Computed values

Formula, Symmetry, System, Theory, Remark, Pair interaction energy E_int (negative values indicate attraction) [eV]
Bi3Rh6SeTe8, P1, two solute atoms near each other, PBEsol, doubtful: the reference from which the result counts may be unsound, 0.055
Cu4Hg2ISn2Te7, P1, intermediate pair, HSE06, doubtful: it includes the strain energy of another functional's geometry, -0.323
AgB2Cu4Pd11, P4/mmm, intermediate pair, HSE06, doubtful: it includes the strain energy of another functional's geometry, 0.194
Sr6Cd4GeP7, P1, middle pair, r²SCAN, doubtful: the reference from which the result counts may be unsound, 0.591
GaAl3B4CN7, P1, close pair, PET-OMat-S+D3(BJ) (machine-learned potential), "doubtful: the cells may differ in a second way, such as a distortion that only some of them made, so their differences needn't come from the stated change", -3.748
B5CMo10, Cmme, intermediate pair, r²SCAN, "doubtful: the cell, or its vacuum, may be too small for this result", 0.053
Ag2As2Rb4S7Se, P1, two solute atoms near each other, r2SCAN+D3(BJ), -, -0.019
W8Ge2GaSi13, Imm2, far pair, r2SCAN+SOC, doubtful: it includes the strain energy of another functional's geometry, 0.276
Pd11Sn4Ta, Ama2, well-separated dopants, PBEsol, doubtful, -0.328
As5Ga8GePSb, P1, two solute atoms near each other, HSE06, doubtful: it includes the strain energy of another functional's geometry, -0.073
U2SiGeO7N, P1, close pair, MACE-MPA-0 (machine-learned potential), -, 0.231
AlMnPS6Y3, P1, well-separated dopants, PBEsol, not the ground state, -0.022
Cd3Hg9Mg3P2Te13, Cm, two solute atoms near each other, CHGNet 0.3.0 (machine-learned potential), -, -0.174
Pd8ON15, P1, far pair, HSE06, doubtful: it includes the strain energy of another functional's geometry, -0.266
BeSe8, P1, intermediate pair, HSE12s, doubtful: it includes the strain energy of another functional's geometry, -1.509
Al2O11PSc6, P1, well-separated dopants, PBEsol, doubtful: the reference from which the result counts may be unsound, 0.010
Cd5CuZnSTe6, P1, middle pair, PET-MAD-S 1.6 (machine-learned potential), -, 0.168
Cs6Na2Pb7Sb, P1, well-separated dopants, rVV10, doubtful: it includes the strain energy of another functional's geometry, 0.110
Ag7Al4Hg, C2/m, well-separated dopants, PBEsol, doubtful, 0.052
Br13Cs6Li9S2, P1, intermediate pair, r²SCAN, -, -1.738
ZrRu17, P-6m2, far pair, GFN1-xTB (tight binding), -, -0.403
CNb4O8Sr2Ta, Fmm2, intermediate pair, r²SCAN, doubtful, 0.121
AlCd4S12Zn7, Cm, two solute atoms near each other, r2SCAN+D3(BJ), doubtful: the reference from which the result counts may be unsound, 0.179
Au18Pd13Pt2, P1, intermediate pair, HSE06, doubtful: it includes the strain energy of another functional's geometry, 0.182
Ac4Mg2NNi2O11, P4/mmm, intermediate pair, r²SCAN, doubtful: the reference from which the result counts may be unsound, 0.020
Cu4O7PSc4, P-6m2, intermediate pair, r2SCAN+rVV10, doubtful: it includes the strain energy of another functional's geometry, 2.786
Bi8HfIn7, C2, well-separated dopants, r2SCAN-L, doubtful: it includes the strain energy of another functional's geometry, 0.511
ordered Mg4.5Cd0.5Au3, P1, intermediate pair, PET-OMAD-S (machine-learned potential), -, 0.156
BiGa8Se7, C2/m, two solute atoms near each other, HSE06+D3(BJ), doubtful: it includes the strain energy of another functional's geometry, -0.767
LaO14Ta2Y5, C2/m, well-separated dopants, r2SCAN+SOC, doubtful: it includes the strain energy of another functional's geometry, -0.031
C35Si33Zn2, P1, two solute atoms near each other, r2SCAN+rVV10, doubtful: it includes the strain energy of another functional's geometry, -0.517
Ge6NbSc9, P-6, two solute atoms near each other, HSE06, doubtful: it includes the strain energy of another functional's geometry, -0.530